cubic GaAs, vacancy–carbon complex (VAs–CAs), net spin 0 μB at charge +2 and 1 μB at charge +1
functional: DD-r2SCAN
remark: one charge is never the lowest (negative U); such values missed their lab check
full width at half maximum of the emission band at 0 K for electron capture at charge +2: 0.11 eV

gas-phase ligand exchange Ni(dmap)2 + Si2H6 → NiH(dmap) + CH3N(CH3)CH2CH(CH3)OSiH2SiH3, dmap: 1-dimethylamino-2-propoxide
functional: r2SCAN-D4//ωB97X-D3(BJ)
remark: not checked against measurements
enthalpy of the transition state at 298 K relative to the separated reactants for step 2 of 2 on the triplet pathway: 12.6 kJ/mol

3R-MoS2 in R3m, Br on S's site, on the 3a site with 3 Mo neighbours at a mean 2.40 Å
functional: HSE06 hybrid DFT
remark: this method missed its lab check on levels
photoluminescence linewidth at 300 K for recombination of a valence-band hole with the defect in charge state 0: 0.21 eV

wurtzite BeO in P63mc, Ti migration by the vacancy mechanism, path: the lowest for long-range travel within one plane, on Be's site, paired with a vacancy of Be, charge 0
functional: r2SCAN meta-GGA
remark: not checked against measurements
E$_m$: 2.38 eV

gaseous MnCp(CO)2(PH3), name: dicarbonyl(cyclopentadienyl)(phosphine)manganese
functional: binary-encounter-Bethe (BEB) theory on G0W0 levels//ωB97X-D3(BJ)
remark: not checked against measurements
electron-impact total ionization cross section (TICS) at 8 eV: 0.184 Å²
electron-impact total ionization cross section (TICS) at 10 eV: 0.935 Å²
electron-impact total ionization cross section (TICS) at 12 eV: 2.04 Å²
electron-impact total ionization cross section (TICS) at 15 eV: 4.32 Å²
electron-impact total ionization cross section (TICS) at 20 eV: 9.82 Å²
electron-impact total ionization cross section (TICS) at 30 eV: 18.1 Å²

β-Si3N4(0001) with 6.0 NH2 and 6.0 NH per nm², etch step (*N)2GeF2 + HCl(g) → (*N)GeClF2 + *NH (HCl breaking the Ge-N back bond; once the site has reacted with 1 HF; Ge in place of the reacting Si atom; the site also has a dative bond to *NH2), 1.50 nm² cell
functional: r2SCAN+rVV10
remark: a proton is already shared or passed in the adsorbed state
zero-point energy correction to the adsorption energy prior to reaction: 0.16 eV

the reaction Ir(hfac)(CO)2(g) + 3 CH3OH(g) → Ir(s) + 3/2 C2H2(g) + 7 CO(g) + 2 H2(g) + 6 HF(g), hfac: hexafluoroacetylacetonate
functional: RPBE//rev-vdW-DF2
remark: this method missed its lab check, putting depositions too far uphill
ΔE$_{elec}$ of reaction: 6.39 eV
Gibbs free energy of reaction at 200 °C and 1 bar partial pressure of each gas: -3.67 eV
Gibbs free energy of reaction at 300 °C and 1 bar partial pressure of each gas: -5.50 eV
Gibbs free energy of reaction at 400 °C and 1 bar partial pressure of each gas: -7.33 eV

adsorbed B monomer on the p(2×2) buckled-dimer phase of clean Ge(100)
functional: HSE06//r2SCAN+rVV10
remark: the same calculation in r2SCAN+rVV10 missed its lab check on barriers; the adatom is metastable, as it's lower once it enters or rearranges the surface; it may sink or react before it hops
activation energy for adatom hopping in the second easiest direction: 0.904 eV

the gas-phase dissociative ionization e⁻ + TeH(OtBu) → TeH + OtBu⁺ (rearranged) + 2 e⁻
functional: r2SCAN-D4//ωB97X-D3(BJ)
remark: not checked against measurements
thermochemical threshold at 0 K: 7.85 eV

*CH$_3$CH$_2$CH$_3$ → *CH$_3$CH$_2$CH$_2$ + *H over Pt(111)
functional: r2SCAN+rVV10//rev-vdW-DF2
remark: not checked against measurements
ΔE$_{rxn}$ (species adsorbed separately): -0.28 eV

amorphous In-Zn-O with In:Zn = 1:2, Zn atom (bonded to 3 O and 1 H; to 4 O without the defect; 1.69 Å from the defect) at an O vacancy holding one H (charge -1; as H on metal; the missing O was bonded to 4 Zn; nearest metals Zn at 1.8 Å, Zn at 1.8 Å, Zn at 2.0 Å, Zn at 2.1 Å and Zn at 2.9 Å)
functional: r2SCAN meta-GGA
remark: not checked against measurements; a learned potential made the glass; it may ionize in a larger cell; metals trap two of the electrons, and in HSE06 such forms are almost never as stable as charge +1; without the cell's charged background, about 0.2 eV higher per unit of positive charge; with the core hole its sign may differ
initial-state Zn 1s core-level binding energy shift relative to the Zn average in the defect-free film: 0.73 eV
initial-state Zn 1s core-level binding energy shift relative to the same atom in the defect-free structure: 0.61 eV

hydroxylated wurtzite ZnO(0001), with 5.6 bridging OH per nm², reaction O-SnI3* + H2O → O-SnI2(OH)* + HI (co-reactant's ligand exchange; following O-H* + SnI4 → O-SnI3* + HI; the grafted Sn is bonded to two O of the surface; one surface proton has also moved), 1.08 nm² cell
functional: transition-state theory on RPBE//r2SCAN+rVV10
remark: r2SCAN+rVV10 missed its lab check on barriers; other bonds change too; the barrier may be largely the molecule's release from another site; the polar slab has an unscreened field; the saddle may be that of another motion
log10(rate/s⁻¹) per free site from the gas at 1 Torr, 300 °C: -14.7
log10(rate/s⁻¹) per free site from the gas at 1 Torr, 400 °C: -12.2
log10 k$_{ads}$→TS (k in s⁻¹) at 100 °C: -20.6
log10 k$_{ads}$→TS (k in s⁻¹) at 200 °C: -13.4
log10 k$_{ads}$→TS (k in s⁻¹) at 300 °C: -8.7
log10 k$_{ads}$→TS (k in s⁻¹) at 400 °C: -5.3

HBr adsorbed on AlN(0001) with OH on 3/4 of the top Al atoms and H$_2$O on the remaining 1/4, coverage 1.00 per nm², reacted: split into Br (unbound) and H (on O), 1 Br-H bond opened
functional: rev-vdW-DF2//r2SCAN+rVV10
remark: not checked against measurements; the slab has an unscreened polarization field; the surface is metastable, as it has a lower form; other products may be lower
energy of reactive adsorption from the gas phase, negative for exothermic adsorption: -1.05 eV

amorphous In-Ga-O with In:Ga = 1:1, O atom (neighbours Ga at 1.83 Å (which has 4 O), Ga at 1.92 Å (4 O), Ga at 1.96 Å (3 O); 3.3 Å from the defect) at an O vacancy (charge 0; the missing O was bonded to 3 In and 1 Ga; nearest metals Ga at 1.6 Å, In at 2.1 Å, In at 2.6 Å, In at 2.6 Å and Ga at 3.6 Å)
functional: HSE06 ΔSCF on r2SCAN geometries
remark: not checked against measurements; a learned potential made the glass
O 1s XPS binding energy shift vs. the mean over O atoms in the defect-free film: 0.80 eV

perovskite-phase BaTiO$_3$ with Ca occupying 2 of the Ba sites and Zr occupying 2 of the Ti sites in 8 formula units, one quasi-random cell, stress-free
functional: GGA-PBEsol
remark: not checked against measurements
energy with respect to 0.75 BaTiO$_3$ + 0.25 CaZrO$_3$ in their perovskite phases: 117.8 meV per formula unit

Au(111) surface carrying 4.6 adsorbed oxygen atoms per nm², with no termination before adsorption, removal of one surface atom as Au(g), 0.87 nm² cell
functional: RPBE//r2SCAN+rVV10
remark: not checked against measurements; a rebuilt layer, which a real surface needn't reach; an upper bound
energy cost of removal at the easiest site found, with any ligands abstracted from the surface: 2.46 eV